Simulation summary

HSE06 run on C₄HfSi₂Ta (P3m1, No. 156) finished: density of states within about 0.2 eV of the Fermi level = 0.334 states/eV per atom, shear modulus (Hill average) = 65.92 GPa, Young's modulus (Hill average) = 177.9 GPa, elastic constant C11 = 331.7 GPa, elastic constant C12 = 123.1 GPa, elastic constant C13 = 120.3 GPa
r²SCAN-L run on Ca₂GaO₆Pt (R3̄, No. 148), under 16 GPa pressure finished: density of states within about 0.2 eV of the Fermi level = 0.505 states/eV per atom
HSE06 run on LiMoOsIn (F-43m) finished: density of states within about 0.2 eV of the Fermi level = 0.031 states/eV per atom, shear modulus (Hill average) = 50.01 GPa, Young's modulus (Hill average) = 138.1 GPa, elastic constant C11 = 265.2 GPa, elastic constant C12 = 156.6 GPa, elastic constant C44 = 47.32 GPa
WC run on BiCdP (I2₁2₁2₁, No. 24) finished: density of states within about 0.2 eV of the Fermi level = 0.042 states/eV per atom
SG4 run on SrHg3Ga (I4mm) finished: density of states within about 0.2 eV of the Fermi level = 0.419 states/eV per atom
PBEsol run on GaRhRuTa (F4̄3m, No. 216), in the unit cell of ZrRuRhGa finished: density of states within about 0.2 eV of the Fermi level = 0.979 states/eV per atom, mean Fermi velocity = 2.345 10⁵ m/s
HSE06 run on Al₂InSrZn (Imm2, No. 44) finished: density of states within about 0.2 eV of the Fermi level = 0.183 states/eV per atom
PBEsol run on LaSbScTe (R3m, No. 160), in the unit cell of LaYSbTe finished: density of states within about 0.2 eV of the Fermi level = 0.526 states/eV per atom, mean Fermi velocity = 4.866 10⁵ m/s, Drude plasma energy (mean over directions) = 3.605 eV, Drude plasma energy (in the basal plane) = 3.519 eV, Drude plasma energy (along c) = 3.770 eV, resistivity times mean free path, ρλ (mean over directions) = 20.83 10⁻¹⁶ Ω m²
PBEsol run on Zr4PdAg (Cmmm) finished: density of states within about 0.2 eV of the Fermi level = 0.561 states/eV per atom, shear modulus (Hill average) = 43.60 GPa, Young's modulus (Hill average) = 117.1 GPa, Poisson's ratio (Hill average) = 0.343, longitudinal speed of sound in a polycrystal = 4.767 km/s, transverse speed of sound in a polycrystal = 2.333 km/s
r2SCAN run on InTaZr₂ (P4/mmm, No. 123) finished: density of states within about 0.2 eV of the Fermi level = 0.939 states/eV per atom, mean Fermi velocity = 3.529 10⁵ m/s, Drude plasma energy (mean over directions) = 4.213 eV, Drude plasma energy (in the basal plane) = 4.797 eV, Drude plasma energy (along c) = 2.688 eV, resistivity times mean free path, ρλ (mean over directions) = 11.41 10⁻¹⁶ Ω m²
r2SCAN run on Ag₂CaIn (P4/mmm, No. 123) finished: density of states within about 0.2 eV of the Fermi level = 0.459 states/eV per atom, Drude plasma energy (mean over directions) = 7.059 eV, Drude plasma energy (in the basal plane) = 6.462 eV, Drude plasma energy (along c) = 8.122 eV, resistivity times mean free path, ρλ (mean over directions) = 10.13 10⁻¹⁶ Ω m², resistivity times mean free path, ρλ (in the basal plane) = 11.40 10⁻¹⁶ Ω m²
PBEsol run on SeSiZr₃ (Cmcm, No. 63) finished: density of states within about 0.2 eV of the Fermi level = 0.584 states/eV per atom
r²SCAN+D3(BJ) run on Ba₂MgO₆Sb (Fm3̄m, No. 225) finished: density of states within about 0.2 eV of the Fermi level = 0.768 states/eV per atom
LDA run on Hf₃MgN (Pm3̄m, No. 221) finished: density of states within about 0.2 eV of the Fermi level = 0.476 states/eV per atom, shear modulus (Hill average) = 77.67 GPa, Young's modulus (Hill average) = 200.1 GPa, elastic constant C11 = 271.9 GPa, elastic constant C12 = 100.2 GPa, elastic constant C44 = 72.64 GPa
LDA run on MoNbS₂Se₂ (P6̄m2, No. 187) finished: density of states within about 0.2 eV of the Fermi level = 0.583 states/eV per atom
r²SCAN+SOC run on C₄MoSi₂Ti (P3m1, No. 156), under 12 GPa pressure finished: density of states within about 0.2 eV of the Fermi level = 0.218 states/eV per atom